{"formula": "cubic PuTe", "sg": "Fm-3m", "xc": "r²SCAN+rVV10", "first-neighbor distance r(Pu–Te) [Å]": 3.15}
{"formula": "tetragonal Cu2InGaTe4", "sg": "I-4", "xc": "r²SCAN+rVV10", "first-neighbor distance r(Cu–Te) [Å]": 2.56, "first-neighbor distance r(Ga–Te) [Å]": 2.65, "first-neighbor distance r(In–Te) [Å]": 2.80}
{"formula": "monoclinic CsFeF3", "sg": "C2/c", "xc": "r²SCAN+U", "first-neighbor distance r(Fe–F) [Å]": 2.00, "first-neighbor distance r(Cs–F) [Å]": 3.03}
{"formula": "orthorhombic Ca2TaN3", "sg": "Cmc2_1", "xc": "DFT-r2SCAN", "first-neighbor distance r(Ta–N) [Å]": 1.93, "first-neighbor distance r(Ca–N) [Å]": 2.39}